DFT results

crystal	space group	case	method	remark	theoretical bandgap energy [eV]
MgAgZn2	I-4m2	(100) surface, 4.1 Å film	DFT-HSE06	-	0.0
Ta2Ru5As	Pbam	(100) surface, 8.1 Å film	DFT-HSE06	-	0.0
(11-20)-oriented As2Cd2KRb surface	P-3m1	11.3 Å film	DFT-HSE06	-	1.1
(100)-oriented NiPt2Ta surface	Pmmn	4.4 Å film	DFT-HSE06	-	0.0
(110)-oriented Fe3Mn2Ni3Pt2 surface	P4mm	5.5 Å film	DFT-PBEsol	not the ground state	0.0
(001)-oriented CrB-type strontium monogermanide surface	-	18.6 Å film	DFT-HSE06	-	0.0
(010)-oriented Hf2N2O surface	P2_1/m	3.4 Å film	BEEF-vdW	-	2.3
CCr2Pd2	-	thin film exposing the (10-11) face, about 7 Å thick (on the ordered crystal's own axes), with Ti for the outermost Cr	DFT-HSE06	-	0.0
(001)-oriented GeHfTa surface	P4/nmm	14.8 Å film	DFT-HSE06	-	0.0
(11-20)-oriented CsSe4TlY2 surface	P-6m2	10.3 Å film	HSEsol	-	2.5
As2BiGa4P	P-42m	-	DFT-r2SCAN	doubtful: the gap is so narrow that the bands may be crossed or inverted	0.0
Li3MgW2Pd18	I4mm	-	HISS	-	0.0
Zr3CoAl3Sn2	P-62m	(10-10) surface, 12.1 Å film	DFT-HSE06	-	0.0
PbGeSe3	P2/m	-	DFT-HSE06	-	0.0
(110)-oriented AsCuZn surface	F-43m	10.1 Å film	DFT-PBEsol	-	0.0
ScNiGa2	Cmcm	-	HISS	-	0.0
TaPd2Cu	P4/mmm	(110) surface, 8.0 Å film	r2SCAN+SOC	-	0.0
Zn4Hg4SeSTe6	Cm	-	DFT-HSE06	-	0.3
(11-20)-oriented Gd2Tl surface	P6_3/mmc	5.4 Å film	HISS	-	0.0
Ba2LaO3	-	(001) film, about 12 Å thick (on the ordered crystal's own axes)	DFT-HSE06	-	0.0
Al9Ti2W	Fmmm	-	r2SCAN+SOC	-	0.0
Al3GaIr2Mn4Pt2Rh4	Fmm2	-	DFT-r2SCAN	-	0.0
(100)-oriented Ga2Ni2Sr surface	P4/nmm	8.4 Å film	DFT-HSE06	-	0.0
(110)-oriented HfMn2Ti3 surface	P4/mmm	8.5 Å film	HISS	-	0.0